DFT results

At the r²SCAN level, the (103) surface of Sr2TeF2 (I4/mmm) shows a surface energy σ of 0.49 J/m2.
At the r²SCAN level, a (10-11) slab of LiSrAlF6 (LiSAF) (P-31c) shows a surface energy σ of 0.67 J/m2.